First-principles data

Mg2PdAl (P4/mmm) by SevenNet-0 (machine-learned potential) -> minimum optical phonon frequency ω_min at the Γ point (imaginary modes negative) 101.8 cm⁻¹
Rh3Ni3Ru2Al8 (P4/mmm) by HISS -> atomic volume 12.5 Å³ per atom
titanium diselenide (R-3m, no. 166), +0.8% equibiaxial strain in (0001) by r2SCAN+rVV10 (remark: doubtful: the average over energy may be far from the value at the Fermi level itself, and can even change the other way) -> density of states within about 0.2 eV of the Fermi energy 0.208 states/eV per atom
Co2GaMg2 (Immm, no. 71) by PBEsol -> crystallographic density Dx 5.264 g/cm^3, average nearest-neighbour interatomic distance 2.454 Å, cell length a 3.840 Å, b 4.944 Å, length of lattice vector c 7.849 Å, mean distance between the cobalt site and the 10 closest atoms 2.595 Å
InB2NSb2 (Cm) by HSE06 -> calculated Eg 0.00 eV
Cu3SSeTl2 (R3m, no. 160) by BLYP (remark: doubtful: it includes the strain energy of another functional's geometry) -> ΔEf -0.06 eV per atom
HfO4W (I4_1md, no. 109), lattice parameters set to IrWO4 values by TPSS -> density of states within about 0.4 eV of the Fermi energy 0.370 states/eV per atom
manganese aluminum boride MAB phase, ε_[001] = +2%, uniaxial by HISS (remark: doubtful: the cells may be in different spin or electronic states, so their differences needn't come from the stated change) -> magnetic moment 1.17 μB per atom
Ag2BeSSiTe3 (P1, no. 1) by MACE-MPA-0 (machine-learned potential) -> minimum optical phonon frequency ω_min at the Γ point (imaginary modes negative) 31.82 cm⁻¹
AuLa2LiO2Se2 (P-4m2, no. 115) by PBEsol (remark: without LO-TO splitting) -> highest-frequency Γ mode without LO–TO splitting 433 cm⁻¹
NO2PbTa (P4/mmm, no. 123), lattice parameters set to BaTaNO2 values by r2SCAN -> elastic-constant Debye temperature TD 442.6 K
CoFePdPt (Pmmm, no. 47) by EAM (force field) -> atomic volume 13.0 Å³ per atom